Simulation summary

formula; symmetry; case; theory; remark; result
interstitial O at the asymmetric 52.2° grain boundary (3 -4 0)/(2 -11 10) (Σ75) in CsCl-type RuAl; -; site ranked 41 of 127 from the most stable by a learned potential, 0.75 solute atoms per nm²; r2SCAN + Landauer transport; this method missed its lab check on pure metals' clean boundaries; "Δγ_GB (specific resistance change from the clean GB) 0.136 fΩ m²; area-normalized resistance 1.48 fΩ m²; mean electron reflection probability for incidence from the (3 -4 0) grain 66.7 %; mean electron reflection probability for incidence from the (2 -11 10) grain 66.8 %; Landauer–Büttiker conductance per unit area 0.4522 ×10¹⁵ S/m²"
CdHf2; I4/mmm; r2SCAN-optimized geometry; r2SCAN + Boltzmann transport with a constant mean free path; this method missed its lab check; "apparent carrier concentration from the magnitude of the mean Hall coefficient at 295 K 1.24 ×10²² cm⁻³; μ_Hall/ℓ (T = 295 K, MFP ℓ in nm) 2.91 cm2/V·s"
gas-phase dissociation Y(MeCp) → Y + MeCp; -; -; ωB97M-V//ωB97X-D3(BJ); "not checked against measurements; a ground state's spin is unsure; an atom's spin-orbit lowering may be too small"; bond dissociation energy at 0 K 3.98 eV
solid Zn(tmeda)(C4H7)2 (C4H7 has SMILES [CH-]=C(C)C); -; molecular crystal, space group P21/c, 4 formula units per primitive cell; r2SCAN-D4//rev-vdW-DF2; the same calculation in rev-vdW-DF2 missed its lab check on differences between like compounds; "electronic sublimation energy (no vibrational corrections) 114.0 kJ mol⁻¹; sublimation enthalpy at 298 K from the static energy with a −2RT correction 109.1 kJ mol⁻¹; D4 London dispersion contribution to the sublimation energy (no vibrations) 68.4 kJ mol⁻¹"
clean W(110) surface; -; "reaction MoOCl4 → MoOCl3* + Cl* at a full inhibitor layer of bis(dimethylamino)dimethylsilane (bound by SiMe2(NMe2)2 → SiC4H12N* + C2H6N*; 1.3 per nm²), less one molecule per cell,, at a gas pressure of 10 Pa, in a 1.48 nm² simulation cell"; transition-state theory on optB88-vdW//r2SCAN+rVV10; "not checked against measurements; an upper limit; its electronic state is in doubt; with estimated vibrations"; "log10 of the site-normalised net rate (s⁻¹) at 250 °C, parallel reactions not considered 4.2; log10 of the site-normalised net rate (s⁻¹) at 400 °C, parallel reactions not considered 4.1; log10 of the site-normalised net rate (s⁻¹) at 550 °C, parallel reactions not considered 4.1"
AlN(10-10), with one NH2 on each top Al and one H on each top N; -; reaction N-H* + AlMe3 → N-AlMe2* + CH4 (first ligand exchange), 0.93 nm² cell; transition-state theory on RPBE//r2SCAN+rVV10; "r2SCAN+rVV10 missed its lab check on barriers; a higher saddle may lie on the way; other bonds change too"; log10 of the rate constant in s⁻¹ from the adsorbed state at 100 °C 1.0
gaseous BaBr⁺; -; singlet, cation of: barium monobromide; ωB97X-D3(BJ); -; Ba–Br distance 2.684 Å
amorphous InGaO_x (In/Ga = 1/2); -; "In atom (neighbours O at 2.05, 2.05, 2.13, 2.19 and 2.23 Å; nearest metal Ga at 3.11 Å; 4.66 Å from the defect) at an O vacancy (charge +1; the missing O was bonded to 3 Ga; nearest metals Ga at 1.8 Å, Ga at 2.3 Å, Ga at 2.7 Å, Ga at 2.9 Å and Ga at 3.0 Å)"; r2SCAN; "a learned potential made the glass; it may ionize in a larger cell; this form is never the stable one in HSE06"; "spin-up minus spin-down s-electron count in the atomic PAW sphere 0.005 electrons; α minus β p-electron population in the atom's PAW sphere 0.002 electrons; atomic d spin population ρ_d within the PAW radius 0.001 electrons"